DFT results

A 2D sheet of trigonal SnSiTe3 (P-31m) (layer number N = 1) was studied in rVV10, where its density of states within about 0.2 eV of the Fermi energy equals 0.475 states/eV per atom.
tetragonal Ba4LiAg3Cu4As8 (I-42m) was studied in r2SCAN+SOC (remark: doubtful: it includes the strain energy of another functional's geometry), where its formation enthalpy equals -0.7 eV/atom.
A Sn_Pb center (site 4 of 4) in monoclinic Pb7S5Se2 (C2/m) (substituted fraction x = 1/21) was studied in HSE06 hybrid DFT, where its computed largest spacing between adjacent energy levels near the Fermi level equals 0.800 eV and its computed electronic gap between occupied and empty levels equals 0.800 eV.
Within rev-vdW-DF2, a 2D sheet of rhombohedral Bi3Te4 (R-3m) (N = 2 layers) (remark: doubtful) is found to have a density of states within about 0.2 eV of the Fermi energy of 0.433 states/eV per atom.
Within AM05, a Ga_Au center (site 1 of 3) in tetragonal Mg4YAu5 (P4/mmm) (substituted fraction x = 1/20) is found to have a density of states within about 0.4 eV of the Fermi energy of 0.389 states/eV per atom.
Within r2SCAN+D3(BJ), Sb substituting for Zn in Cd3ZnSSe3 (Amm2) (1 in 4) is found to have a substitution energy of 3.1 eV.
Within DFT (PBEsol), a neutral Vac_O center (6-fold site) in tetragonal Li2MgTiO4 (I-4m2) (40-atom supercell) (remark: doubtful: the moment doesn't fit the electron count, so bands are partly filled on this k-mesh) is found to have a computed largest spacing between adjacent energy levels near the Fermi level of 2.150 eV and a computed electronic gap between occupied and empty levels of 0.000 eV.
A Cu_Rh center in cubic TiVRhGa (F-43m) (substituted fraction x = 1/8) was studied in SevenNet-0 (machine-learned potential), where its substitution energy equals 1.7 eV.
A Sn_Sb center (next to 3 Ga and 1 In) in orthorhombic InGa3PSb3 (Amm2) (substituted fraction x = 1/12) was studied in r2SCAN+D3(BJ), where its computed electronic gap between occupied and empty levels equals 0.000 eV.
Within PBEsol+DMFT, cubic Rb2RuI6(111) (Fm-3m) (19.1-Å-thick slab) is found to have a largest local d moment surviving at long times in the paramagnet of 1.834 μ_B and a maximum equal-time d-shell moment of 2.195 μ_B.
rhombohedral LiVSe2(11-20) (R3m) (10.1-Å-thick slab) was studied in DFT-LDA, where its ionization energy equals 4.9 eV.
Within HSE06+D3(BJ), Te substituting for I (next to 1 Li and 2 Sc) in LiScI4 (C2/m) (1 in 24) (remark: doubtful) is found to have a computed largest spacing between adjacent energy levels near the Fermi level of 1.266 eV.